Simulation summary

Formula & Space group & Case & Functional & Result \\
\hline
Bi2S3 & - & sheet, +6% uniaxial strain along a shortest lattice vector, other dimensions held & HSE06@PBE & electron affinity 5.6 eV \\
ZnTiTeO6 & Cm & - & LDA & density 5.462 g/cm³; mean distance to the nearest neighbour 1.856 Å; lattice constant a 9.589 Å; lattice constant b 3.746 Å; lattice constant c 6.347 Å; β of the conventional cell 116.1 ° \\